formula & symmetry & system & method & result \\
\hline
SrCa$_{3}$Cu & P2$_{1}$/m, no. 11 & - & r²SCAN & r2SCAN-calculated λ × mean-squared phonon energy 25 meV²; logarithmic average phonon frequency ω$_{log}$ in r2SCAN 8.4 meV; μ₀H_c(0 K) 0 mT \\
Zr$_{7}$SiO$_{16}$ & Imm2, no. 44 & spin-restricted & r²SCAN & density 5.18 g/cm³; E$_{coh}$ 7.26 eV atom⁻¹ \\